Calculated properties

ωB97X-D3(BJ) gives gaseous CdF⁺ (singlet, cation of: cadmium monofluoride) a r(Cd-F) of 1.907 angstrom.